MgZn3Cd6S2Te8 [P1] was studied in MACE-MPA-0 (machine-learned potential), where its formation enthalpy equals -0.56 eV/atom. Within PBEsol, tetragonal Rh4Zn3Sn [I4/mmm] is found to have a formation enthalpy of -0.48 eV/atom.